Calculated properties

r²SCAN ΔSCF on r²SCAN+rVV10 geometries gives TiN(111), with a full layer of F in the places of the next N (remark: its lab check passed, but had no case like this; an idealized termination; its calibration, in a metal, may not carry over) a core-level Ti 2p3/2 binding energy (interior line, in the bulk, from the Fermi level, calibrated to one measured line) of 454.73 eV. r²SCAN ΔSCF on r²SCAN+rVV10 geometries predicts that a surface Ti atom (bonded to 8 Si, and to Cl of the adsorbate; level with the adsorbate-free surface's top heavy atom; one of 2 alike) beside intact adsorbed SiCl4 on bare C54-TiSi2(001) (coverage 0.64 per nm²) (remark: its lab check passed, but had no case like this; the thin slab distorts; the surface is metastable, as it has a lower form; its calibration, in a metal, may not carry over; at best metastable, as a reacted form is lower) has a core-level Ti 2p3/2 binding energy (from the Fermi level, calibrated to one measured line) of 453.81 eV.